Computed values

cubic tungsten carbide by r2SCAN => density of states within about 0.4 eV of the Fermi level 0.499 states/eV per atom, highest zone-centre vibration of the computed cell 505.5 cm⁻¹
HfZrCN in P4/mmm, No. 123, (110) surface plane, 4.6 Å slab by PBE => mean distance to the nearest neighbour 2.230 Å, distance between the film's outermost nuclei 2.425 Å, shortest distance between two atoms 2.165 Å
MoWO₄Cl₄ in Pm, No. 6 by rev-vdW-DF2 (remark: doubtful) => mean electron mass 0.99 electron masses
Si₄Ge₃C in P4̄3m, No. 215, Al substitutional on Si, substitution level 1/16 by PBEsol (remark: doubtful) => density of states within about 0.4 eV of the Fermi level 0.179 states/eV per atom